crystal; symmetry; method; remark; me* [m0]
YScInN3; I4mm; LDA; doubtful; 0.26
Al3P2As; Pmm2, orthorhombic; r2SCAN; -; 0.31
Ag4Sn2Se3STe2; P1, triclinic; HSE06; -; 0.11
Al3BSb3As; Amm2, orthorhombic; LDA; -; 0.19
YScNb2O8; P2; optB86b-vdW; doubtful; 3.18
PbHg2MgS4; I-4, tetragonal; r2SCAN; -; 1.05
Sr2SbI; R-3m, rhombohedral; revTPSS; -; 0.38
CaSnAs2; I-42d, tetragonal; HSE06; -; 0.16
Au2AlBSe4; I-4, tetragonal; PBEsol; doubtful: the gap is so narrow that the bands may be inverted; 0.05
MgLu2SiO6; R-3, rhombohedral; r2SCAN+D3(BJ); -; 0.44
Cd3Hg2S3Se2; R3m, rhombohedral; r2SCAN; -; 0.05
Mg2ScTaO6; R3; r2SCAN; doubtful; 1.78